DFT results

| Crystal | Space group | Method | K$_{0}$ [GPa] |
|---|---|---|---|
| Al2Ge5O13 | P-1 | r2SCAN+rVV10 | 250 |
| LaSc$_{3}$TaCN$_{4}$ | C2/m | r2SCAN meta-GGA | 157 |